Simulation summary

- hydroxylated α-cristobalite SiO<sub>2</sub>(101) (single silanols, 4.9 OH/nm²), band of the torsion of OH bonded to B (mixed with the torsion of OH bonded to Si; the higher in wavenumber of 2 such; one mode per cell) at the reacting site before the step B-O-H* + Hf(NMe2)4 → B-O-Hf(NMe2)3* + HNMe2 (earlier: BCl3 binds at O-H and loses Cl as HCl, then H2O replaces the grafted group's Cl with OH, releasing HCl (twice)), 1.6 nm² supercell: DFT-PBEsol (remark: not checked against measurements) IR intensity per cell with the field normal to the surface 0.0 km/mol
- β-Si3N4(0001) with 6.0 NH2 and 6.0 NH per nm², band of the skeletal bend at Si bonded to C, N and two O (mixed with the skeletal bend at CH bonded to two C; the 3rd highest in wavenumber of 3 such; one mode per cell) at the reacting site after the step N-H* + SiPh(OMe)3 → N-SiPh(OMe)2* + MeOH, 1.5 nm² cell: DFT-PBEsol (remark: not checked against measurements; the product may have lower forms; less sure, as it couples to atoms that were held; rough, from few k-points) in-plane IR intensity per cell (x + y) 0.4 km/mol
- clean Ru(0001), band of the skeletal bend at N bonded to two C and two Ru (mixed with the rock of CH3 bonded to N; the higher in wavenumber of 2 such; one mode per cell) at the reacting site before the step SiMe3* → SiMe2* + Me* (earlier: SiMe3(NMe2) dissociates at its bond to NMe2), 1.0 nm² supercell: DFT-PBEsol (remark: not checked against measurements) IR intensity per cell with the field normal to the surface 0.1 km/mol
- H-terminated Si(001)-(2×1), band of the bend of SiH bonded to two Si and Sn (the lower in wavenumber of 2 such; one mode per cell) at the reacting site after the step H* + H* → H2(g) (at neighbouring atoms of two dimers in one row (Si-H and Sn-H)), 2.4 nm² supercell: DFT-PBEsol (remark: not checked against measurements; the product may have lower forms) IR intensity per cell with the field normal to the surface 0.0 km/mol